{"formula": "a bilayer of GaSe-type Ga2SSe (Se-Ga-Ga-S from the bottom) on PtSe2 in AbC BaaB stacking", "case": "sites lettered from the bottom, anions in capitals, strained to a common lattice", "xc": "rev-vdW-DF2", "remark": "not checked against measurements", "valence band maximum relative to the vacuum above [eV]": -5.776, "conduction band minimum relative to the vacuum above [eV]": -4.638}
{"formula": "diffusion of the pair of substitutional Zr and a vacancy on Al sites along the Σ3 (111)[1-10] symmetric tilt grain boundary in CsCl-type IrAl", "xc": "DFT-PBEsol", "remark": "not checked against measurements", "segregation energy from the same defect in bulk IrAl (negative if bound) [eV]": -0.50}
{"formula": "gas-phase oxidative addition of HBr to Co(CO)2(NO) to form CoHBr(CO)2(NO)", "xc": "ωB97X-D3(BJ)", "remark": "spin-contaminated", "Hirshfeld charge on the Co in the first reactant [e]": 0.10}
{"formula": "As vacancy near the pseudomorphic Al0.25Ga0.75As/GaAs(001) interface", "case": "6.4-Å depth into GaAs relative to interface 1, bonded to 4 Ga atoms", "xc": "DFT-HSE06", "remark": "one site in one model; a metastable level; this method missed its lab check; includes rebonding", "vertical level above valence band of GaAs (charge 0 to -1) [eV]": 1.09, "relaxation energy after the vertical transition (charge 0 to -1) [eV]": 0.49, "vertical level above valence band of GaAs (charge -1 to 0) [eV]": 0.12, "relaxation energy after the vertical transition (charge -1 to 0) [eV]": 0.48, "mass-weighted displacement ΔQ between the charge states (0/-1) [amu^½ Å]": 11.7}
{"formula": "IGZO", "sg": "P2/m", "case": "Mg_Zn-N_O complex, ordered cation arrangement, at the O site with 2 Ga and 2 Zn nearest neighbours, mean distance 1.99 Å, net magnetization 2 μB in charge state +3 and 1 μB in charge state +2, metastable structure in charge state +3", "xc": "DD-r2SCAN", "remark": "one charge is never the lowest (negative U); the pair isn't bound at some charges", "mass-weighted displacement ΔQ between the charge states (+3/+2) [amu^½ Å]": 3.26, "largest displacement of an atom between the charge states (+3/+2) [Å]": 0.19}
{"formula": "clean wurtzite ZnO(10-10)", "case": "surface Zn atom (bonded to 3 O, and to Cl of the adsorbate; 0.2 Å below the adsorbate-free surface's top heavy atom) beside the adsorbed product of the step Si2Cl6 → SiCl3* + SiCl3* (SiCl3 = trichlorosilyl), 0.75 nm⁻² coverage", "xc": "HSE06 ΔSCF on r2SCAN+rVV10 geometries", "remark": "its lab check passed, but had no case like this; its calibration, in a metal, may not carry over; the product may have lower forms", "core-level Zn 2p3/2 binding energy (from the vacuum level of the adsorbate-free surface, calibrated to one measured line) [eV]": 1027.03}
{"formula": "KTaO3", "sg": "Pm-3m", "case": "cubic perovskite structure, in shear on (110) along [1-10], other stresses relaxed", "xc": "DFT-r2SCAN", "remark": "past the first instability in r2SCAN", "lowest phonon frequency (over a small supercell's wavevectors without the translations, negative if imaginary, at 1.4% shear strain) [THz]": -3.23, "lowest phonon frequency (over a small supercell's wavevectors without the translations, negative if imaginary, at 3.5% shear strain) [THz]": -5.66, "lowest phonon frequency (over a small supercell's wavevectors without the translations, negative if imaginary, at 7% shear strain) [THz]": -8.46, "lowest phonon frequency (over a small supercell's wavevectors without the translations, negative if imaginary, at 14% shear strain) [THz]": -12.12, "lowest phonon frequency (over a small supercell's wavevectors without the translations, negative if imaginary, at 24.5% shear strain) [THz]": -14.80}
{"formula": "4H-SiC", "sg": "P63mc", "case": "Cl on C's site next to interstitial F, 4H polytype, charge -1, spin 1/2, on the hexagonal site of C, about C1 symmetry, nucleus: Si with 4 C at 1.85 to 1.88 Å, 2.65 Å from the atom with the most spin", "xc": "DD-PBE0 on HSE06 geometries", "net spin on the atom (in its Voronoi cell) [electrons]": 0.049}
{"formula": "surface reaction cyclo[CH2CH2CH2CH2CH2CH]* -> cyclo[CH2CH2CH2CH2CHCH]* + H* on the (131) face of C54 TiSi2, Si/Ti-terminated, in the a < b < c setting", "xc": "RPBE//rev-vdW-DF2", "activation barrier from the adsorbed reactant [eV]": 0.91}
{"formula": "bare (111)-oriented Rh", "case": "band of the antisymmetric deformation of CH3 bonded to Al and Rh (the lower in wavenumber of 2 such; one mode per cell) at the reacting site before the step Cl* + AlMe2* → AlMe2Cl (earlier: AlMe2Cl monomer dissociates at its bond to Cl), cell area 1.0 nm²", "xc": "rev-vdW-DF2", "remark": "not checked against measurements", "infrared intensity (per cell, field normal to the surface) [km/mol]": 0.0}
{"formula": "reaction Hf(CH3O)(MeCp)(CH3)* → Hf(MeCp)(CH3)* + CH3O* on Hf/N-terminated HfN(100)", "xc": "r2SCAN+rVV10//rev-vdW-DF2", "remark": "this method puts whole depositions too far uphill", "reaction energy (each species adsorbed separately) [eV]": 0.42}
{"formula": "wurtzite beryllium oxide", "case": "Ca interstitial migration, path: the lowest for long-range travel within one plane, charge +2", "xc": "DFT-r2SCAN", "remark": "depends on the cell's size; a rival form or path lies close; not checked against measurements", "migration barrier at a hydrostatic volume change of -1.5% [eV]": 1.931, "migration barrier at a hydrostatic volume change of +1.5% [eV]": 1.933, "migration barrier at -2% biaxial strain in the (001) plane [eV]": 1.471, "migration barrier at -1% strain under uniaxial stress along [100] in the most favourable orientation [eV]": 1.861, "migration barrier at +1% strain under uniaxial stress along [100] in the most favourable orientation [eV]": 2.014}
{"formula": "hydroxyl-covered monoclinic ZrO2(-111) with a bridging OH density of 4.5 × 10¹⁴ cm⁻²", "case": "surface O atom (bonded to Zr, and to Ta of the adsorbate; 0.3 Å above the adsorbate-free surface's top heavy atom) beside the adsorbed product of the step O-H* + TaCl5 → O-TaCl4* + HCl, 0.75 nm⁻² coverage", "xc": "r2SCAN on r2SCAN+rVV10 geometries", "remark": "the product may have lower forms", "Bader charge of O (ground state) [e]": -1.07, "Bader charge of O (with the core hole, counting its charge) [e]": -0.68}
{"formula": "zinc-blende GaP", "sg": "F-43m", "case": "P on Ga's site, net spin 1 μB at charge +1 and 0 μB at charge 0", "xc": "DD-r2SCAN", "remark": "one vibration describes it poorly; from an extrapolated curve; such barriers missed their lab check, and real ones can be far lower", "classical capture barrier from the configuration-coordinate curves (hole capture at charge 0) [eV]": 0.01}
{"formula": "bilayer of GaSe-type GaInSe2 (Se-Ga-In-Se from the bottom) in AbbA CbbC stacking", "case": "stacking notation starts at the bottom, capitals mark anions", "xc": "rev-vdW-DF2", "remark": "not checked against measurements", "electrostatic potential step (vacuum above minus below) [mV]": -384.3, "interlayer shear mode of rigid layers [cm-1]": 13.8, "interlayer breathing mode of rigid layers [cm-1]": 22.7}
{"formula": "aqueous-phase Si–O bond scission in the SiO2 cluster model Si(OH)F2-OSi(OH)3 by HF in the presence of H3PO4", "case": "3 additional explicit water molecules, 1 M preassociated etchant, associative pathway", "xc": "ωB97M-V/SMD//B3LYP-D4", "remark": "this method missed its lab check", "Gibbs energy of the reactant complex relative to the separated reactants (25 °C) [kJ/mol]": 14.8, "Gibbs energy of the first transition state relative to the separated reactants (Si-F forms and H transfer, 25 °C) [kJ/mol]": 35.0, "Gibbs energy of the first intermediate relative to the separated reactants (adduct, 25 °C) [kJ/mol]": 2.3, "Gibbs energy of the second intermediate relative to the separated reactants (adduct, 25 °C) [kJ/mol]": 37.3, "Gibbs energy of the third transition state relative to the separated reactants (Si-O breaks, 25 °C) [kJ/mol]": 37.4, "Gibbs energy of the product complex relative to the separated reactants (25 °C) [kJ/mol]": 30.7}